Calculated properties

Within WC, RhV [Cmmm, orthorhombic] is found to have an electronic DOS in a window of about ±0.2 eV centered on the Fermi energy of 0.782 states/eV per atom and a mean Fermi velocity ⟨vF⟩ of 2.678 10⁵ m/s.

Within r2SCAN+D3(BJ), ZrSnSe₂Te₂ [Cm, monoclinic] is found to have an electronic DOS in a window of about ±0.2 eV centered on the Fermi energy of 0.237 states/eV per atom.

Within DFT-PBEsol, AgAu₆Nb [C2/m, monoclinic] is found to have an electronic DOS in a window of about ±0.2 eV centered on the Fermi energy of 0.449 states/eV per atom.

Al₄Ni₂CoRu [Amm2, orthorhombic] was studied in OFR2, where its electronic DOS in a window of about ±0.2 eV centered on the Fermi energy equals 0.376 states/eV per atom, its spin polarisation of the electronic states near the Fermi level equals 20.88 % and its maximum atom-resolved spin moment equals 0.659 μ_B.

Within PBEsol+SOC, Ru₃Cr [Pmmn, orthorhombic] is found to have an electronic DOS in a window of about ±0.2 eV centered on the Fermi energy of 0.994 states/eV per atom.

Hf₂Sc₃N₄ [R-3m, rhombohedral] (+1% [0001] uniaxial strain) was studied in DFT-r2SCAN, where its electronic DOS in a window of about ±0.2 eV centered on the Fermi energy equals 0.314 states/eV per atom, its strain energy equals 1.238 meV atom⁻¹ and its longitudinal stress in uniaxial tension (+) or compression (−) equals 2.936 GPa.

Within r2SCAN+rVV10, MoHfSi₃C₅ [P3m1, trigonal] (remark: doubtful: the average over energy may be far from the value at the Fermi level itself, and can even change the other way) is found to have an electronic DOS in a window of about ±0.2 eV centered on the Fermi energy of 0.348 states/eV per atom.

Within DFT-PBEsol, Al₃PdRh₂Hf₃ [P-62m, hexagonal] (biaxially strained by -3% in the (0001) plane) is found to have an electronic DOS in a window of about ±0.2 eV centered on the Fermi energy of 0.498 states/eV per atom and a mean biaxial stress (tension positive) of -4.402 GPa.

Within DFT-PBEsol, Mo₄W₂Nb [C2/m, monoclinic] is found to have an electronic DOS in a window of about ±0.2 eV centered on the Fermi energy of 0.490 states/eV per atom.

Pd₃ScMg₂ [P4/mmm, tetragonal] was studied in vdW-DF-C09, where its electronic DOS in a window of about ±0.2 eV centered on the Fermi energy equals 0.446 states/eV per atom.

Within DFT (LDA), PtSnNbTe₆ [R3, rhombohedral] (remark: doubtful) is found to have an electronic DOS in a window of about ±0.2 eV centered on the Fermi energy of 0.503 states/eV per atom.

Within DFT-r2SCAN, InCoFeHf [F-43m, cubic] is found to have an electronic DOS in a window of about ±0.2 eV centered on the Fermi energy of 0.243 states/eV per atom and a mean Fermi velocity ⟨vF⟩ of 1.976 10⁵ m/s.